Crystal	Case	Functional	Remark	Lower limit of the common logarithm of the Cu(111)-to-SiO2 uptake-rate ratio at 250 °C	Lower limit of the common logarithm of the Cu(111)-to-SiO2 uptake-rate ratio at 350 °C	log10(uptake rate on Cu(111) / uptake rate on SiO2) at 250 °C, upper limit	log10(uptake rate on Cu(111) / uptake rate on SiO2) at 350 °C, upper limit
bare Cu(111) vs. a-SiO2 (4.1 OH/nm²)	initial uptake of dicarbonyl(cyclopentadienyl)cobalt with no inhibitor, at 10 Pa precursor	transition-state theory on r2SCAN+rVV10 (no better than guessing on published processes)	this method missed its lab check on sticking probabilities; first steps on ideal surfaces, not a film's selectivity; one patch of a glass that a learned potential made; the limits are for a further step that takes 1 s or no time; the slab has a lower form; this approach missed its lab check on selectivity; uptake on Cu(111) may be too high; uptake on SiO2 may be too low	12.7	10.7	15.4	13.6